First-principles data

Ta₂VOs in Fm3̄m, neutral vanadium-on-Ta antisite defect, 32-atom cell by DFT-PBE => mean density of states in a window of roughly ±0.4 eV centred on E_F 0.679 states/eV per atom
FeCoB in Ima2, (010) surface, 7.5 Å film by DFT-PBEsol => surface energy 3.6 J/m²
HfCoNiSi₂ (010) in C2/m, 3.7 Å film by DFT-r2SCAN => average nearest-neighbour interatomic distance 2.278 Å, extent of the slab's atomic coordinates along the surface normal 2.507 Å, shortest interatomic contact 2.173 Å
MnFeNi in P3m1, neutral Ni vacancy defect, 27-atom cell, from the pure elements by MACE-MPA-0 (machine-learned potential) => energy of formation 1.7 eV
ordered InP₀.₅As₀.₅ (112̄0) in P3m1, 4.2 Å film by HSE06@PBE => calculated E_g 2.5 eV
ScGaO₃ in Cm by DFT-PBE => unit cell dimension a 12.01 Å, b-axis lattice constant 3.130 Å, lattice constant c 6.448 Å
ordered Mg₀.₂₅Zn₀.₇₅F₂ in Immm by DFT-PBEsol => average distance from Zn to its 6 nearest neighbors 2.038 Å
AuInTe₂ in R3m by PBE+D3 (remark: doubtful: it includes the strain energy of another functional's geometry) => ΔE_f -0.2 eV/atom